Calculated properties

When HfPd2Zr2 (P4/nmm, no. 129) is calculated with r2SCAN, the G is 56 GPa and the Young's modulus (Y) is 147 GPa.
We ran the study of a defect (r2SCAN+rVV10, against HSE06's band edges) on H_i in CuMo3S14TaW3 (R3, no. 146) and found that its defect formation energy for a midgap Fermi level, minimized over the allowed atomic chemical potentials is 2.00 eV.
When interstitial H in GdMgAlO4 (Pmc21) is calculated with r2SCAN (remark: may include the filling of a band), the binding energy for single-H insertion is -1.99 eV.
We ran r2SCAN, of the electrons alone, at long wavelengths on CeO16Ti7 (Cm, no. 8) and found that its optical birefringence is 0.044 and its refractive index n is 2.416.